{"formula": "ScAlO3", "sg": "R32", "xc": "PBEsol", "a [Å]": 5.069, "c [Å]": 13.56, "crystal density [g/cm^3]": 3.959, "mean nearest-neighbour distance [Å]": 1.956, "avg. distance from Al to its 6 NNs [Å]": 1.952, "measured": "ScAlO3 (perovskite, Pnma): density 4.28 g/cm³"}
{"formula": "tungsten", "case": "Ti substitutional, site fraction 1/32", "xc": "r²SCAN+SOC", "N(E) within ~0.4 eV of E_F [states/eV per atom]": 0.370}
{"formula": "Zn3Hg2S4Se", "sg": "Cm, No. 8", "case": "neutral Zn on the Hg site (next to 4 S), supercell size: 30 atoms", "xc": "HSE06@PBE", "calculated width of the largest electronic gap close to E_F [eV]": 1.603, "calculated energy gap between occupied and unoccupied states [eV]": 1.603}
{"formula": "GaInS3", "sg": "R3c, No. 161", "case": "neutral missing Ga atom, supercell size: 30 atoms", "xc": "r2SCAN", "remark": "doubtful", "net spin magnetisation per cell [Bohr magnetons]": 3, "maximum spin magnetic moment on a single atom [Bohr magnetons]": 0.375}